compound & symmetry & case & functional & remark & formation energy [eV] \\
\hline
InB5P3As3 & Cm, #8 & neutral antisite In on the As sublattice (In(As)) (next to 2 B), 36-site supercell, all Δμ = 0 relative to the elemental phases & TPSS & doubtful: it includes the strain energy of another functional's geometry & 1.0 \\
cubic BaSi2 & - & neutral native Ba interstitial (Ba(i)), 24-atom simulation cell, Si-rich chemical potentials & PBEsol & - & 4.6 \\
Sn3Ge3STe5 & P1, #1 & neutral missing Ge atom (v(Ge)) (next to 2 S and 4 Te), 24-site supercell, all Δμ = 0 relative to the elemental phases & LDA & doubtful: it includes the strain energy of another functional's geometry & 0.6 \\
orthorhombic CsPbCl3 & Pnma & neutral Cl vacancy (site 2 of 2), 40-atom cell, from the pure elements & HSE06 & doubtful: it includes the strain energy of another functional's geometry & 3.4 \\
Hf6CN5 & P2/m & neutral N vacancy (site 1 of 3), 24-atom cell, from the pure elements & LDA & doubtful: it includes the strain energy of another functional's geometry & 4.3 \\
Ta3V8Au & P3m1, #156 & neutral missing Ta atom (Va(Ta)) (next to 1 Au, 3 Ta and 12 V), 36-site supercell, all Δμ = 0 relative to the elemental phases & LAK & doubtful: it includes the strain energy of another functional's geometry & 5.4 \\
Y2Cu2GeSn & P3m1 & neutral Sn vacancy, 24-atom cell, from the pure elements & SevenNet-l3i5 (machine-learned potential) & - & 2.4 \\
La2Au3Zn6 & P31m & neutral Au-on-Zn antisite (8-fold site), 33-atom cell, from the pure elements & BEEF-vdW & doubtful: it includes the strain energy of another functional's geometry & -0.3 \\
SrBeSbH & P3m1, #156 & neutral native Be interstitial (Be(i)), 72-site supercell, all Δμ = 0 relative to the elemental phases & PBEsol & doubtful & 3.3 \\
CoPdZn6 & P4/mmm, #123 & neutral missing Pd atom (v(Pd)), 32-site supercell, all Δμ = 0 relative to the elemental phases & SevenNet-0 (machine-learned potential) & - & 1.7 \\
CdHg2S3 & I-4m2 & neutral S interstitial, 30-atom cell, from the pure elements & BLYP & doubtful: it includes the strain energy of another functional's geometry & 1.9 \\
TlSbSe2 & P1, #1 & neutral antisite Sb on the Se sublattice (Sb(Se)) (site 1 of 4), 32-site supercell, all Δμ = 0 relative to the elemental phases & r²SCAN & doubtful: it includes the strain energy of another functional's geometry & 1.6 \\